Calculated properties

r2SCAN gives Ta<sub>2</sub>Ir<sub>8</sub>Si (space group P4/mmm, #123) a net moment of 0.00 μB per atom.
vdW-DF-cx predicts that BaSrIr (space group P2<sub>1</sub>/m, #11) has a net moment of 0.00 μB per atom.
r2SCAN+rVV10 predicts that Bi<sub>23</sub>MoAs<sub>8</sub>Te<sub>24</sub> (space group P1, #1) has a net moment of 0.05 μB per atom.
r2SCAN gives CsNaSnSi5As6 (space group P21/m) a net moment of 0.00 μB per atom.
PBEsol predicts that CaRh2Zn3 (space group P6/mmm) has a net moment of 0.00 μB per atom.
r2SCAN+rVV10 gives W<sub>4</sub>SiTe<sub>8</sub> (space group F-43m, #216) a net moment of 0.00 μB per atom.
r2SCAN gives BaSrPtGaO2 (space group P4/nmm) a net moment of 0.00 μB per atom.
r2SCAN gives Co<sub>9</sub>Ge<sub>2</sub>Si (space group Immm, #71) a net moment of 1.14 μB per atom.
r2SCAN predicts that Li4IrPtGa2 (space group R3m) has a net moment of 0.00 μB per atom.
rev-vdW-DF2 predicts that PdGaGeIrTe<sub>2</sub> (space group Pca2<sub>1</sub>, #29) has a net moment of 0.00 μB per atom.
r2SCAN+rVV10 gives CoO2H (space group P63/mmc) a net moment of 0.00 μB per atom.
r2SCAN predicts that Zn<sub>3</sub>(BO<sub>3</sub>)<sub>2</sub> (zinc orthoborate) (space group Pnnm, #58) has a net moment of 0.00 μB per atom.
r2SCAN predicts that Sc<sub>2</sub>Te<sub>2</sub>Se (space group P6<sub>3</sub>/mmc, #194) has a net moment of 0.00 μB per atom.
r2SCAN+rVV10 gives GdYBi16As6Te18 (space group P1) (remark: the magnetic order is undecided) a net moment of 0.17 μB per atom.
HSE06 gives GaZrAsO<sub>6</sub> (space group P312, #149) a net moment of 0.00 μB per atom.
r2SCAN predicts that In<sub>2</sub>SeS<sub>2</sub> (space group R-3m, #166) has a net moment of 0.00 μB per atom.